YSeO₃F (P2₁/m) was studied in HSE06, where its ion-clamped dielectric constant equals 2.70, its real part of the refractive index equals 1.64, its birefringence magnitude equals 0.207, its reflectivity below the band gap equals 0.059 and its αe equals 8.69 Å³ per formula unit.
Within HSE06, VCu₃Te₂S₂ (Cmm2) is found to have an ion-clamped dielectric constant of 7.56, a real part of the refractive index of 2.75, a birefringence magnitude of 0.297, a reflectivity below the band gap of 0.218 and an αe of 29.4 Å³ per formula unit.
AlSe (P6₃mc) was studied in HSE06, where its ion-clamped dielectric constant equals 5.87, its real part of the refractive index equals 2.42, its birefringence magnitude equals 0.317, its reflectivity below the band gap equals 0.173 and its αe equals 7.39 Å³ per formula unit.
Within r2SCAN, Mg₂BaS₃ (Immm) is found to have an ion-clamped dielectric constant of 4.62, an ionic part of the relative permittivity of 9.74, a real part of the refractive index of 2.15, a birefringence magnitude of 0.059, a reflectivity below the band gap of 0.133 and an αe of 18.1 Å³ per formula unit.